compound  symmetry  system  method  Bader charge of the N atom (defect charge -3) [e]
α-germanium telluride  No. 160  N_Te defect  r2SCAN+rVV10  -1.55